Calculated properties

Compound, System, Functional, Remark, Result
reaction Al(CH3)2I* → Al(CH3)I* + CH3* on Al/Cu-terminated η2-CuAl(001) (axes b < c < a), -, optB88-vdW//rev-vdW-DF2, this method puts whole depositions too far uphill, reaction energy (each species adsorbed separately) -0.13 eV
"Si(100)-(2×1), with one Br on each dimer atom", "etch step (*Si)SiBr3 + Cl2(g) → *SiCl + SiBr3Cl(g) (Cl2 breaking the last Si-Si back bond; once the site has reacted with 2 Br2), 1.18 nm² cell", rev-vdW-DF2//r2SCAN+rVV10, not checked against measurements; includes the strain of a crowded layer; may include the relief of strain in an etched pit, reaction energy (from the separated reactants to the separated products) -4.80 eV
β-Si3N4(0001) passivated by 6.0 NH2 and 6.0 NH per nm², "etch step (*N)2SiF2 + HBr(g) → (*N)SiBrF2 + *NH (HBr breaking the Si-N back bond; once the site has reacted with 1 HF; the site also has a dative bond to *NH2), 1.50 nm² surface cell", rev-vdW-DF2//r2SCAN+rVV10, not checked against measurements; other bonds change too, "reaction energy (from the separated reactants to the product, at the best site found) -0.81 eV"
the reaction SiH4* → SiH3* + H* on Mo(321) precovered with 1.8 acac per nm², "1.67 nm² cell, acac: acetylacetonate", r2SCAN+rVV10//rev-vdW-DF2, not checked against measurements; an adsorbed state may be short-lived; it may split as it lands; the layer has a lower arrangement that the search missed, reaction energy (each species adsorbed separately) -2.01 eV
SiF* + H* → HF* + Si* on an Co/Si-terminated CoSi2(110) slab, -, optB88-vdW//rev-vdW-DF2, not checked against measurements, reaction energy (each species adsorbed separately) 1.71 eV
SiHI* → SiI* + H* on the Si/Ti-terminated C54-TiSi2(131) surface (lattice parameters a < b < c), -, optB88-vdW//rev-vdW-DF2, not checked against measurements, reaction energy (each species adsorbed separately) -0.04 eV
decomposition of surface-bound Mo(CO)3 to surface-bound Mo(CO)2 and CO on silicon-terminated Mo5Si3(110), -, optB88-vdW//rev-vdW-DF2, this method puts whole depositions too far uphill, reaction energy (each species adsorbed separately) -0.09 eV
cyclo[C(CHCH3)CH(O)CHCHCH]_ads → cyclo[C(CHCH2)CH(O)CHCHCH]_ads + H_ads at the rhodium (100) surface, -, r2SCAN+rVV10//rev-vdW-DF2, not checked against measurements, reaction energy (each species adsorbed separately) -0.43 eV